Computed values

r2SCAN predicts that Ti6ZnAl2 [C2/m] has an elastic constant C46 of 17.7 GPa. r2SCAN gives beta-MgSO4 an elastic constant C11 of 190 GPa, an elastic constant C12 of 47.0 GPa, an elastic constant C13 of 65.4 GPa, an elastic constant C22 of 113 GPa, an elastic constant C23 of 31.1 GPa and an elastic constant C33 of 132 GPa. r2SCAN predicts that Ca3(SeO4)(TeO3)2 [P2_1] has an elastic constant C46 of -4.3 GPa. r2SCAN gives La3Ga4 [Immm] an elastic constant C44 of 25.4 GPa, an elastic constant C55 of 21.4 GPa and an elastic constant C66 of 53.0 GPa.